Computed values

We ran MS0 on TiSn3S7Te (P3m1, #156) (remark: doubtful: the average over energy may be far from the value at the Fermi level itself, and can even change the other way) and found that its near-Fermi-level density of states (DOS, window half-width ≈ 0.4 eV) is 0.266 states/eV per atom.

When Ba2AlSnP (P21/m, #11) is calculated with r²SCAN (remark: doubtful: the gap is so narrow that the bands may be inverted), the me* is 0.46 m₀.